formula, space group, case, theory, remark, result
BaLa₂MgO₅, No. 71, "Sr on the Ba site, site fraction 1/5", MS1, doubtful: it includes the strain energy of another functional's geometry, substitution energy 0.3 eV
HgSSn(010) slab, No. 11, 9.9 Å thick layer, HSEsol, -, electron affinity 4.0 eV
O₃SiV, No. 15, -, DFT-r2SCAN, not the ground state, largest spin moment on one atom 2.434 μB
Li2TeF6, P-31m, "(10-10) surface, 13.1 Å film", HSEsol, -, calculated smallest direct gap 5.508 eV
SiTaZr(001) slab, No. 139, 21.9 Å thick layer, PET-OMat-S (machine-learned potential), -, surface energy 1.5 J/m2
AlCuNi₂(110) slab, No. 47, 10.3 Å thick layer, DFT-r2SCAN, -, surface energy 1.8 J/m2
Ba₂O₆SeSr(110) slab, No. 225, 11.8 Å thick layer, DFT-HSE06, -, surface energy 1.1 J/m2
Ni₃Ta₂Zn, No. 194, -, DFT-HSE06, -, density of states within about 0.4 eV of the Fermi level 0.778 states/eV per atom